{"formula": "excess Li atom in non-crystalline GeSe", "case": "charge state q = +1, lowest-energy site per supercell, averaged over supercells", "xc": "DFT (r2SCAN)", "remark": "this method missed its lab check; a learned potential made the glass", "shortest interatomic distance from Li [Å]": 2.62}